Computed values

formula, system, functional, remark, result
antiparallel bilayer of GaSe in AbbA CbbC stacking, "atomic planes listed from the bottom, A/B/C for anions and a/b/c for cations", r²SCAN+rVV10, not checked against measurements, energy relative to AbbA BaaB stacking 2.03 meV per unit cell
bilayer of GaSe-type In2SSe (Se-In-In-S from the bottom) on InSe in AbbA AccA stacking, "sites labeled bottom to top, uppercase for anions and lowercase for cations, strained to the same lattice parameter", LDA, not checked against measurements, energy relative to AbbA BaaB stacking 72.46 meV per unit cell; interlayer distance between facing atomic planes 3.684 Å; dipole potential step (upper vacuum relative to lower vacuum) -201.4 mV